unsupported (110) slab of rutile TiO<sub>2</sub> (space group P42/mnm) containing 2 cation layers, without adsorbed species / r2SCAN+rVV10 (remark: not checked against measurements; these methods wrongly put other TiO2 phases below rutile) / E − E<sub>bulk</sub>(rutile, P42/mnm): 429.6 meV per cation